Computed values

compound; functional; remark; result
Zn (0001) (P6_3/mmc) on an YF3 (010) (Pnma) substrate; r2SCAN+rVV10 with HSE06 band edges; this method failed a lab check: a barrier's change between two metals on one substrate; "electron barrier 3.38 eV; hole barrier 6.93 eV"
YCu5 on InAlP2(001); r²SCAN; -; interface energy -0.07 J/m²
film of Ca4As2O (001) (I4/mmm) on MgV2O6 (001) (C2/m); r2SCAN+rVV10; -; "work of separation 1.15 J/m²; shortest distance across 2.18 Å; interface dipole -0.80 eV"
film of IrO2 (100) (P4_2/mnm) on ZnS (110) (F-43m); r2SCAN+rVV10; -; "shortest distance across 1.94 Å; interface dipole 0.76 eV"